Crystal, Space group, System, Functional, Lattice constant a [Å], Lattice constant b [Å], Lattice constant c [Å], Mean distance from the doped site to its 2 nearest neighbours [Å], Change in volume per atom [%]
Cs2Mg2Br3I3, Pm, "Te substituting for I (site 1 of 3), 16.7% Te", PBEsol, 7.879, 6.780, 7.882, 2.872, -1.405